Computed values

| crystal | symmetry | system | method | remark | result |
|---|---|---|---|---|---|
| a-InGaO (In:Ga = 1:5) | - | O atom (bonded to 2 In and 1 Ga; to 1 In and 2 Ga without the defect; 3.45 Å from the defect) at an O vacancy (charge +2; the missing O was bonded to 3 Ga; nearest metals Ga at 1.8 Å, Ga at 1.9 Å, Ga at 3.3 Å, Ga at 3.5 Å and Ga at 3.6 Å) | LAK on r²SCAN geometries | such values missed their lab check; a learned potential made the glass; includes a lasting rearrangement of the glass | ¹⁷O quadrupole coupling C_Q (eQV_zz/h) -3.32 MHz |
| HZO (HfZrO₄) | #7 | La_Hf-V_O complex, polar orthorhombic phase, Hf and Zr in alternate (001) planes, charge 0, spin 1/2, on the O site with 2 Hf and 1 Zr at a mean 2.11 Å, about C1 symmetry, nucleus: O with 2 Hf at 2.12 to 2.24 Å and 2 Zr at 2.15 to 2.20 Å, 2.2 Å from the atom with the most spin | DD-PBE0 on HSE06 geometries | - | isotropic ¹⁷O hyperfine constant A_iso -10.4 MHz; ¹⁷O anisotropic hfi parameter (A∥ − a)/2 -1.44 MHz; ¹⁷O quadrupole coupling constant -1.24 MHz; Voronoi atomic spin population ρ 0.011 electrons |
| gaseous NH2Cl | - | name: chloroamine | G0W0@ωB97X-D3(BJ)//ωB97X-D3(BJ) | not checked against measurements | binding energy of occupied level 6 counted down from the HOMO, degenerate levels counted once 24.3 eV; binding energy of occupied level 7 counted down from the HOMO, degenerate levels counted once 29.6 eV |
| GaN(10-10) (clean surface) | - | F atom (bonded to Ga of the surface; F-surface Ga 1.74 Å) of reacted NF3 (split into N2 (with N from the slab, on Ga) and 3 × F (on Ga)), 1.01 nm⁻² coverage | HSE06 ΔSCF on r²SCAN+rVV10 geometries | its lab check passed, but had no case like this; other products may be lower | BE(F 1s) relative to E_vac of the surface prior to adsorption (single-line experimental calibration) 688.95 eV |
| the aqueous cleavage of the In-P bond of In(OH)2(H2O)-PH2 (a cluster model of InP) by water | - | 4 further explicit waters, in pure water, hydrolysis | ωB97M-V/SMD//B3LYP-D4 | this method missed its lab check; the metal has fewer neighbors than in many solids, so may react far more easily than its film; the metal may hold too few waters; ωB97M-V's barriers on metals are below measured ones | common logarithm of the transition-state theory (TST) rate per bond per second in pure water at 25 °C -4.7 |
| tungsten (W) | #229 | Ta solute atom at an W lattice site, coherent TB on (112), | RPBE on r²SCAN geometries | not checked against measurements | segregation energy at the site closest to the fault plane (negative = bound) 0.005 eV |
| ZB indium phosphide | - | V_P-Hᵢ complex, charge +1, spin 1/2, about Cs symmetry, nucleus: In with 3 P at 2.56 to 2.60 Å, with the most spin | DD-PBE0 on HSE06 geometries | this charge is never the stable one; the isotropic part lacks core polarization | ¹¹⁵In isotropic hyperfine constant 2490 MHz; anisotropic ¹¹⁵In hyperfine interaction constant b (A∥ = a + 2b) 112 MHz |
| Ru(0001), with a quarter layer of O in hcp hollows (2×2) | - | C atom (bonded to H and 2 C, and to Ru of the surface; one of 2 alike) of intact adsorbed NiCp2, coverage 0.99 per nm² | RPBE ΔSCF on r²SCAN+rVV10 geometries | its lab check passed, but had no case like this; partly dissociated, with a bond stretched by over 18% | EB(C 1s) (EF = 0, calibrated to one experimental line) 283.37 eV |